DFT results

r2SCAN on r2SCAN+rVV10 geometries predicts that an N atom (in C2H6N; bonded to 2 C, and to 2 Zn of the surface) of the adsorbed product of the step Sn(NMe2)4 → Sn(NMe2)3* + NMe2* on bare wurtzite ZnO(10-10) (coverage 0.75 per nm²) (remark: the product may have lower forms) has a ground-state Bader charge of N of -1.19 e, a N Bader charge (core-hole state, incl. hole charge) of -1.18 e and a ΔN_Bader of the adsorbate (core-hole state minus ground state, overestimates charge transfer) of 0.36.
r2SCAN on r2SCAN+rVV10 geometries gives an N atom (in NH; bonded to H, and to N of the surface; accepting an H bond from N) of reacted atomic N (turned into NH (with H from the slab, on N)) on β-Si3N4(0001) slab terminated by 6.0 NH2 and 6.0 NH per square nanometer of surface (0.67 nm⁻² coverage) (remark: other products may be lower) a ground-state Bader charge of N of -0.55 e and a N atomic spin moment (ground state) of 0.45 μB.
r2SCAN on r2SCAN+rVV10 geometries predicts that an N atom (in C2H6N; bonded to 2 C, and to 2 W of the surface; one of 2 alike) of the adsorbed product of the step Ti(NMe2)3* → Ti(NMe2)2* + NMe2* (earlier: Ti(NMe2)4 dissociates at its bond to NMe2) on adsorbate-free W(110) (0.88 nm⁻² coverage) (remark: the product may have lower forms) has a ground-state Bader charge of N of -1.24 e, a N Bader charge (core-hole state, incl. hole charge) of -1.20 e and a ΔN_Bader of the adsorbate (core-hole state minus ground state, overestimates charge transfer) of 0.61.
r2SCAN predicts that C on B's site next to Mg on B's site in BN (F-43m) (charge 0) has a Bader charge on a single N atom at 1.0 Å from the defect centre of -1.83 e, an average partial charge from Bader analysis of 2 nitrogen atoms 2.0 Å away from the defect center of -1.76 e, an average partial charge from Bader analysis of 2 boron atoms 2.2 Å away from the defect center of 2.20 e, an average partial charge from Bader analysis of 2 nitrogen atoms 2.2 Å away from the defect center of -2.24 e, a Bader charge on a single N atom at 2.7 Å from the defect centre of -1.78 e and an average partial charge from Bader analysis of 2 boron atoms 2.9 Å away from the defect center of 2.19 e.